## C [Fd-3m], vacancy of C next to interstitial H, charge -2, spin 1/2, about Cs symmetry, nucleus: C with 3 C at 1.48 to 1.51 Å, with the most spin, mean of 2 alike
PBEsol on HSE06 geometries results
¹³C isotropic hyperfine parameter a_iso: 155 MHz
anisotropic ¹³C HFC A_aniso (A∥ = A_iso + 2A_aniso): 36.7 MHz
local spin population from Voronoi analysis: 0.332 electrons

## 4H-silicon carbide, B-F pair (B(C)–F(i)), 4H polytype, charge +1, spin 1/2, on the quasi-cubic site of C, about Cs symmetry, nucleus: C with 4 Si at 1.89 to 1.90 Å, 3.05 Å from the atom with the most spin, mean of 2 alike
DD-PBE0 on HSE06 geometries results
¹³C isotropic hyperfine parameter a_iso: 11.3 MHz
anisotropic ¹³C HFC A_aniso (A∥ = A_iso + 2A_aniso): 5.33 MHz
local spin population from Voronoi analysis: 0.049 electrons

## magnesium oxide, C at the O position, charge +2, spin 1, about C2v symmetry, nucleus: C with 1 O at 1.39 Å and 4 Mg at 2.10 to 2.30 Å, part of the defect and with the most spin
HSE results
remark: this charge is never the stable one
¹³C isotropic hyperfine parameter a_iso: 50.2 MHz
anisotropic ¹³C HFC A_aniso (A∥ = A_iso + 2A_aniso): -36.3 MHz
local spin population from Voronoi analysis: 1.326 electrons
s-orbital spin population in the atom's PAW sphere: 0.039 electrons
net p-electron spin within the atom's projector augmented-wave sphere: 0.723 electrons